At the MACE-MPA-0 (machine-learned potential) level, SrZnSi2O6 (R-3) shows a volume of 12 Å3/atom.
According to PET-MAD-S 1.6 (machine-learned potential), KTlCl4 (I41/a) (biaxial ε∥ = +3%, (100) plane) has an E_strain of 2.572 meV per atom and an average in-plane normal stress (+ tensile, − compressive) of 0.446 GPa.